amorphous indium-zinc oxide (1:2 In:Zn), Zn atom (bonded to 3 O; to 4 O without the defect; 2.19 Å from the defect) at an O vacancy holding one H (charge -1; as H on metal; the missing O was bonded to 5 Zn; nearest metals Zn at 1.8 Å, Zn at 1.9 Å, Zn at 2.1 Å, Zn at 2.2 Å and Zn at 2.3 Å); LAK on r2SCAN geometries (remark: such values missed their lab check; a learned potential made the glass; it may ionize in a larger cell; metals trap two of the electrons, and in HSE06 such forms are almost never as stable as charge +1); zinc-67 quadrupolar coupling C_Q: 40.4 MHz
amorphous gallium-zinc oxide (1:5 Ga:Zn), Zn atom (bonded to 3 O; to 4 O without the defect; 1.78 Å from the defect) at an O vacancy (charge 0; the missing O was bonded to 1 Ga and 2 Zn; nearest metals Ga at 1.5 Å, Zn at 1.5 Å, Zn at 1.8 Å, Ga at 3.1 Å and Zn at 3.2 Å); LAK on r2SCAN geometries (remark: such values missed their lab check; a learned potential made the glass); zinc-67 quadrupolar coupling C_Q: 17.7 MHz
amorphous indium-zinc oxide (1:3 In:Zn), Zn atom (bonded to 4 O; 3.49 Å from the defect) at an O vacancy (charge +2; the missing O was bonded to 2 In and 1 Zn; nearest metals In at 2.4 Å, In at 2.4 Å, Zn at 2.7 Å, Zn at 3.0 Å and Zn at 3.4 Å); LAK on r2SCAN geometries (remark: such values missed their lab check; a learned potential made the glass); zinc-67 quadrupolar coupling C_Q: -22.3 MHz
amorphous In-Zn oxide (In:Zn = 5:1), Zn atom (bonded to 4 O; 3.59 Å from the defect) at an O vacancy holding one H (charge +1; as H on metal; the missing O was bonded to 3 In; nearest metals In at 2.0 Å, In at 2.0 Å, In at 2.2 Å, Zn at 3.3 Å and In at 3.6 Å); HSE06 on r2SCAN geometries (remark: such values missed their lab check; a learned potential made the glass); zinc-67 quadrupolar coupling C_Q: 37.8 MHz
amorphous indium-zinc oxide (1:5 In:Zn), Zn atom (with a share of the trapped electrons; neighbours O at 1.93, 2.00 and 2.05 Å; nearest metal Zn at 2.43 Å; 4.16 Å from the defect) at interstitial H (charge -1; as a hydroxyl; nearest metals Zn at 2.4 Å, Zn at 2.4 Å, Zn at 2.5 Å, Zn at 2.6 Å and Zn at 2.6 Å); r2SCAN (remark: such values missed their lab check; a learned potential made the glass; it may ionize in a larger cell; metals trap two of the electrons, and in HSE06 such forms are almost never as stable as charge +1; includes a lasting rearrangement of the glass); zinc-67 quadrupolar coupling C_Q: -16.6 MHz; EFG tensor asymmetry: 0.71
amorphous indium gallium zinc oxide with an atomic ratio of In:Ga:Zn = 1:1:4, Zn atom (bonded to 4 O; 3.68 Å from the defect) at an O vacancy holding two H (charge +2; as one H on metal and a hydroxyl; the missing O was bonded to 2 In and 2 Zn; nearest metals In at 1.9 Å, Zn at 2.1 Å, Zn at 2.2 Å, Ga at 3.1 Å and In at 3.2 Å); r2SCAN (remark: such values missed their lab check; a learned potential made the glass); zinc-67 quadrupolar coupling C_Q: 17.1 MHz; EFG tensor asymmetry: 0.86
amorphous indium-zinc oxide (2:1 In:Zn), Zn atom (bonded to 4 O; 3.86 Å from the defect) at an O vacancy (charge 0; the missing O was bonded to 3 In; nearest metals In at 1.3 Å, In at 1.7 Å, In at 3.4 Å, Zn at 3.5 Å and In at 3.5 Å); LAK on r2SCAN geometries (remark: such values missed their lab check; a learned potential made the glass; the structure isn't a minimum in HSE06; it may ionize in a larger cell; includes a lasting rearrangement of the glass); zinc-67 quadrupolar coupling C_Q: 17.5 MHz
amorphous indium gallium zinc oxide with an atomic ratio of In:Ga:Zn = 1:1:2, Zn atom (bonded to 4 O; 3.20 Å from the defect) at interstitial H (charge -1; as H on metal; nearest metals Zn at 1.8 Å, Zn at 1.8 Å, Zn at 2.5 Å, Zn at 2.7 Å and In at 3.0 Å); LAK on r2SCAN geometries (remark: such values missed their lab check; a learned potential made the glass; usually not the lowest form at this charge); zinc-67 quadrupolar coupling C_Q: 43.2 MHz
amorphous indium gallium zinc oxide with an atomic ratio of In:Ga:Zn = 2:1:1, Zn atom (neighbours O at 1.96, 2.02, 2.03 and 2.29 Å; H at 1.84 Å; nearest metal Ga at 2.88 Å; 1.77 Å from the defect) at an O vacancy holding one H (charge +1; as H on metal; the missing O was bonded to 1 In, 2 Ga and 1 Zn; nearest metals Ga at 1.8 Å, Zn at 1.8 Å, In at 2.2 Å, Ga at 2.9 Å and In at 3.7 Å); HSE06 on r2SCAN geometries (remark: such values missed their lab check; a learned potential made the glass); zinc-67 quadrupolar coupling C_Q: 21.3 MHz; EFG tensor asymmetry: 0.69
amorphous Ga-Zn oxide (Ga:Zn = 1:2), Zn atom (bonded to 3 O and 1 H; to 4 O without the defect; 1.82 Å from the defect) at an O vacancy holding one H (charge +1; as H on metal; the missing O was bonded to 2 Ga and 1 Zn; nearest metals Zn at 1.9 Å, Ga at 2.0 Å, Ga at 2.4 Å, Zn at 3.2 Å and Ga at 3.3 Å); HSE06 on r2SCAN geometries (remark: such values missed their lab check; a learned potential made the glass); zinc-67 quadrupolar coupling C_Q: -26.4 MHz
amorphous gallium-zinc oxide (1:1 Ga:Zn), Zn atom (bonded to 4 O; 3.89 Å from the defect) at interstitial H (charge +1; as a hydroxyl; nearest metals Ga at 2.4 Å, Zn at 2.7 Å, Ga at 2.8 Å, Zn at 2.8 Å and Ga at 3.4 Å); LAK on r2SCAN geometries (remark: such values missed their lab check; a learned potential made the glass; the sign means little, as η is near 1); zinc-67 quadrupolar coupling C_Q: -23.1 MHz
amorphous In-Ga-Zn oxide (In:Ga:Zn = 1:3:2), Zn atom (neighbours O at 1.95, 1.97 and 2.01 Å; H at 1.72 Å; nearest metal Zn at 2.89 Å; 1.7 Å from the defect) at an O vacancy holding two H (charge 0; as two H on metals; the missing O was bonded to 1 Ga and 3 Zn; nearest metals Zn at 1.7 Å, Zn at 2.0 Å, Ga at 2.3 Å, Zn at 2.9 Å and Ga at 3.2 Å); r2SCAN (remark: such values missed their lab check; a learned potential made the glass); zinc-67 quadrupolar coupling C_Q: -12.4 MHz; EFG tensor asymmetry: 0.12
amorphous indium gallium zinc oxide with an atomic ratio of In:Ga:Zn = 4:2:3, Zn atom (with a share of the trapped electrons; neighbours O at 1.86, 2.00 and 2.21 Å; nearest metal In at 2.60 Å; 1.64 Å from the defect) at an O vacancy with one H 3.7 Å away (charge -1; as H on metal; the missing O was bonded to 1 In, 1 Ga and 2 Zn; the metals nearest to the vacant site are Zn at 1.6 Å, In at 2.0 Å, In at 2.2 Å, Zn at 2.3 Å and Ga at 3.0 Å); r2SCAN (remark: such values missed their lab check; a learned potential made the glass; it may ionize in a larger cell; metals trap two of the electrons, and in HSE06 such forms are almost never as stable as charge +1; the sign means little, as η is near 1); zinc-67 quadrupolar coupling C_Q: -26.4 MHz; EFG tensor asymmetry: 0.88
amorphous indium gallium zinc oxide with an atomic ratio of In:Ga:Zn = 5:1:6, Zn atom (bonded to 4 O; 2.09 Å from the defect) at an O vacancy (charge +2; the missing O was bonded to 4 Zn; nearest metals Zn at 2.0 Å, Zn at 2.1 Å, Zn at 2.1 Å, Zn at 2.3 Å and Ga at 3.3 Å); LAK on r2SCAN geometries (remark: such values missed their lab check; a learned potential made the glass); zinc-67 quadrupolar coupling C_Q: 28.1 MHz
amorphous InGaZnO4 generated with a cooling rate of 270 K/ps, Zn atom (bonded to 4 O; 3.12 Å from the defect) at interstitial H (charge -1; as a hydroxyl; nearest metals In at 2.4 Å, In at 2.6 Å, Zn at 2.6 Å, Zn at 2.8 Å and Ga at 2.9 Å); r2SCAN (remark: such values missed their lab check; a learned potential made the glass; it may ionize in a larger cell; metals trap two of the electrons, and in HSE06 such forms are almost never as stable as charge +1; includes a lasting rearrangement of the glass); zinc-67 quadrupolar coupling C_Q: 23.2 MHz; EFG tensor asymmetry: 0.77
amorphous indium gallium zinc oxide with an atomic ratio of In:Ga:Zn = 1:3:6, Zn atom (bonded to 4 O; 2.57 Å from the defect) at interstitial H (charge +1; as a hydroxyl; nearest metals Ga at 2.4 Å, Zn at 2.6 Å, Zn at 2.6 Å, Ga at 2.8 Å and Zn at 3.1 Å); LAK on r2SCAN geometries (remark: such values missed their lab check; a learned potential made the glass); zinc-67 quadrupolar coupling C_Q: 22.3 MHz